intermetallic Sr₂CaMg₂ (P2₁/m, No. 11) by DFT-r2SCAN -> calculated band gap 0.0 eV